With DFT (r2SCAN), we obtain for ZrTiCu₄ [P4/mmm] a formation energy of -0.10 eV per atom.
With DFT (r2SCAN), we obtain for CaCoNiP₂ [I4̄m2] a formation energy of -0.89 eV per atom.
Calculations on Pd₄AgS [C2/c] with DFT (r2SCAN) yield a formation energy of -0.13 eV per atom.
With DFT (r2SCAN), we obtain for Na₂MnZr₂S₆ [C2/m] a formation energy of -1.63 eV per atom.
Calculations on La₂Rh₅Cu₂In [P4/mbm] with DFT (r2SCAN) yield a formation energy of -0.47 eV per atom.
With DFT (r2SCAN), we obtain for Y2Cu4Ga3Al [P-4m2] a formation energy of -0.49 eV per atom.
With DFT (r2SCAN), we obtain for Fe₅Pd₅Pt₂ [C2/m] a formation energy of -0.15 eV per atom.
With r²SCAN+rVV10, we obtain for C₆H₅FN₂O₂ [P2₁/c] a formation energy of -0.19 eV per atom.
Calculations on Sr₃ScHf₂O₉ [P3̄m1] with DFT (r2SCAN) yield a formation energy of -3.41 eV per atom.
Calculations on Sr₂EuSbBr₃ [P4/mmm] with r²SCAN+rVV10 yield a formation energy of -1.99 eV per atom.
Calculations on ErCd₃ [Cmcm] with DFT (r2SCAN) yield a formation energy of -0.31 eV per atom.
Calculations on Cu₂Mo(NH₃)₄(CN)₈ [Fdd2] with r²SCAN+rVV10 yield a formation energy of 0.02 eV per atom.
Calculations on Ba₅In₃ [P4/ncc] with DFT (r2SCAN) yield a formation energy of -0.45 eV per atom.
Calculations on RbAmO2(CO3) [P63/mmc] with DFT (r2SCAN) yield a formation energy of -2.17 eV per atom.
With r²SCAN+U, we obtain for NaPu(CO₃)₂ [Pmc2₁] a formation energy of -2.29 eV per atom.
With r²SCAN+U, we obtain for CsCoO2 [Cmce] a formation energy of -1.41 eV per atom.
With DFT (r2SCAN), we obtain for Mg₆IrPd₅ [Cmmm] a formation energy of -0.67 eV per atom.
With DFT (r2SCAN), we obtain for Ac₂CuGaO₆ [P4/mmm] a formation energy of -2.61 eV per atom.
With DFT (r2SCAN), we obtain for Mg2PdAgAu4 [P4/mmm] a formation energy of -0.42 eV per atom.
Calculations on Ba₂RhPt₃As₄ [P4̄m2] with DFT (r2SCAN) yield a formation energy of -0.84 eV per atom.
Calculations on ScCuAgIn [F-43m] with DFT (r2SCAN) yield a formation energy of -0.32 eV per atom.
With r²SCAN+rVV10, we obtain for Nb₅Te₈ [C2/m] a formation energy of -0.53 eV per atom.
With r²SCAN+rVV10, we obtain for Fr2Pa2S5 [Cmce] a formation energy of -1.81 eV per atom.
Calculations on ScFeGe [I4/mmm] with DFT (r2SCAN) yield a formation energy of -0.55 eV per atom.
Calculations on ScAu4Zn6 [P-6m2] with DFT (r2SCAN) yield a formation energy of -0.30 eV per atom.
Calculations on Fr₂VTeSe₂ [C2/m] with r²SCAN+rVV10 yield a formation energy of -1.12 eV per atom.
Calculations on Ag2HgF8 [P4/mcc] with DFT (r2SCAN) yield a formation energy of -1.32 eV per atom.
Calculations on Ca₂Te₂O₇ [Cm] with DFT (r2SCAN) yield a formation energy of -1.98 eV per atom.
With r²SCAN+U, we obtain for CaNi₄O₆ [Cmcm] a formation energy of -1.47 eV per atom.
With DFT (r2SCAN), we obtain for La₂Mg₆Ga₃ [P6̄2m] a formation energy of -0.32 eV per atom.
With DFT (r2SCAN), we obtain for Ti₂MnIr₂AgAl₂ [P4̄m2] a formation energy of -0.67 eV per atom.
Calculations on RbBiHgTe₃ [Cmcm] with r²SCAN+rVV10 yield a formation energy of -0.55 eV per atom.